Computed values

compound, space group, case, functional, remark, result
the reaction PF3* → PF2* + F* on Co(0001), -, -, rev-vdW-DF2, this method missed its lab check, "ETS − EIS, with the adsorbed reactant as initial state 1.02 eV; apparent activation energy relative to the gas-phase reactant -0.48 eV"
monoclinic HfO2, P21/c, "Mg on Hf's site next to N on O's site, charge +2, spin 1/2, on the O site with 3 Hf at a mean 2.08 Å, about C1 symmetry, nucleus: Hf with 6 O at 2.00 to 2.26 Å and 1 N at 2.61 Å, 2.61 Å from the atom with the most spin", HSE06, -, net unpaired spin inside the atomic Voronoi polyhedron 0.021 electrons; atomic p spin population ρp (PAW sphere) 0.001 electrons; d-orbital spin population in the atom's PAW sphere 0.016 electrons
amorphous oxide with a metal composition of In:Ga:Zn = 1:1:4, -, "In atom (bonded to 5 O at 2.02 to 2.26 Å), defect-free, quenched sample 2", HSE06 on r2SCAN geometries, "such values missed their lab check, which had only other elements; a learned potential made the glass", ¹¹⁵In C_Q -172 MHz
reaction Al(CH3CH(CH2)CH3)* → Al* + CH3CH(CH2)CH3* on Al/Sc-terminated Al3Sc(111) precovered with 13.8 Al per nm², -, 1.16 nm² cell, optB88-vdW//rev-vdW-DF2, this method puts whole depositions too far uphill, ΔE of reaction with adsorbates at infinite separation 0.40 eV
"SiH₃Cl(ads) → SiH₂Cl(ads) + H(ads) on MoSi₂(112) (tetragonal, Si termination, F precoverage 14.5 nm⁻²)", -, 1.24 nm² cell, optB88-vdW//rev-vdW-DF2, "not checked against measurements; the surface itself rearranges; the layer rearranges into a higher form than its reference, and a lower one may exist; the layer has a lower arrangement that the search missed; may include a further rebuilding of the surface", ΔE of reaction with adsorbates at infinite separation 0.03 eV
additional O atom in a-Ru₅₀Ta₅₀, -, "in one cell, at the highest saddle of the easiest endless path, with nearby atoms Ta 2.01, Ta 2.05, Ru 2.11, Ru 2.29 Å away, without zero-point energy", r2SCAN, not checked against measurements; for H in metallic glasses such barriers are mostly above the measured ones; a learned potential made the glass, "activation energy of permeability (per atom, from triplet-state O₂ gas) -1.47 eV; Ea,diff 1.92 eV"
gas-phase dissociative electron attachment e⁻ + SnH3(SMe) → SnH3⁻ + SMe, -, -, PBE0-D3(BJ)//ωB97X-D3(BJ), not checked against measurements, reaction threshold energy from thermochemistry at 0 K 1.02 eV
sinoite (disilicon dinitride oxide), -, "silicon monovacancy, net spin 0 μB at charge 0 and 1 μB at charge -1, in a metastable form at charge -1", r2SCAN, one charge is never the lowest (negative U); such values missed their lab check, "Franck–Condon energy EFC in final charge state 0, from the ground-state geometry of initial charge state -1 1.03 eV; Huang-Rhys parameter for charge state 0, from the relaxed geometry of charge state -1 15; ħΩ (charge 0, 0/-1 configuration coordinate) 61 meV; Franck–Condon energy EFC in final charge state -1, from the ground-state geometry of initial charge state 0 1.09 eV; Huang-Rhys parameter for charge state -1, from the relaxed geometry of charge state 0 16; ħΩ (charge -1, 0/-1 configuration coordinate) 61 meV"
Sr₃Ge₂N₂, P2₁/m, "r2SCAN structure, axes b < a < c", HSE06 + Boltzmann transport with a constant mean free path, not checked against measurements, three-axis average of the transverse orbital MR at a field-mean free path product of 100 T nm 1.3 %; three-axis average of the transverse orbital MR at a field-mean free path product of 1000 T nm 68 %; three-axis-averaged longitudinal orbital magnetoresistance at Bλ = 100 T·nm 1.1 %; three-axis-averaged longitudinal orbital magnetoresistance at Bλ = 1000 T·nm 54 %
(111) slab in vacuum with 4 cation layers cleaved from bulk cubic ZrO₂ (space group P4̄3m), -, "bare, held to its symmetry", r2SCAN+rVV10, not checked against measurements; keeps its phase only while its symmetry is held; the k-mesh can miss a band edge, ionisation potential referenced to the higher of the two faces' vacuum levels 7.04 eV; lower of the two faces' vacuum levels minus the valence band edge energy 6.98 eV; electron affinity Eea of the termination with the higher vacuum energy 2.89 eV; electron affinity relative to the lower of the film's two vacuum levels 2.83 eV; calculated band gap Eg (counting any surface states) 4.15 eV
pair of neutral Fe and Pd atoms in vacuum, -, "lowest electronic state found, the interaction energy over the bare nuclei's repulsion", scalar-relativistic r2SCAN, not checked against measurements, interatomic screening function at 1.3 Å separation 0.00205; interatomic screening function at 1.4 Å separation 0.00130; interatomic screening function at 1.5 Å separation 0.000773; interatomic screening function at 1.6 Å separation 0.000395; interatomic screening function at 1.8 Å separation -5.74e-05; interatomic screening function at 2 Å separation -0.000260
α-cristobalite SiO2(101) with 4.9 single silanols per nm², -, "C atom (bonded to 3 H and C; one of 3 alike) of intact adsorbed AlEt3, coverage 0.61 per nm²", PBEsol ΔSCF on r2SCAN+rVV10 geometries, "its lab check passed, but had no case like this", "C 1s core-level binding energy (CLBE, from the surface's pre-adsorption vacuum level, aligned to one measured peak) 289.42 eV"
coincidence interface of NiAl(110) with O-terminated α-quartz SiO2(0001), -, "matched at 15:8 surface cells, rotated by 30°, SiO2 strained by 2.9% and 0.8%", PBEsol, not checked against measurements; an idealized interface; a lower structure may exist; the partner has distorted; the bare oxygen-rich face may have a lower form; its electronic or magnetic state is unsure, "work of separation on the NiAl side of the interface, with the NiAl interfacial layer left behind 3.55 J/m^2"
short-circuited NiSi₂(111)/GaN(0001)/NiSi₂(111) capacitor with a wurtzite film and Si-terminated electrodes, -, "8 cation planes thick, fluorite-type NiSi2 strained to fit the film, abrupt single-domain model, at the interface that the polarization points away from", r2SCAN+rVV10, not checked against measurements, interlayer spacing between the last cation layer of the film and the first electrode layer 2.42 Å; buckling of the first electrode layer 0.01 Å; electrode Bader charge (half nearest the interface) 5.80 e/nm²; ⟨q_Bader⟩ of the film's outermost N atoms -1.73 e; signed distance from the film's outermost cation plane to its outermost nitrogen atom (outward positive) 0.68 Å
pseudomorphic Ni overlayer on Pd(110), -, -, RPBE, "the same calculation in r2SCAN+rVV10 missed its lab check on wetting; the slab's magnetism may be an artefact; two layers have merged into one denser, buckled layer", incremental formation energy per atom of layer 3 vs. unstrained bulk metal -0.14 eV
gas-phase ion-pair formation e⁻ + HfMeF → HfMe⁺ + F⁻ + e⁻, -, -, CCSD(T)//ωB97X-D3(BJ), not checked against measurements; the spin-orbit correction may lower a closed shell slightly too much, reaction threshold energy from thermochemistry at 0 K 10.03 eV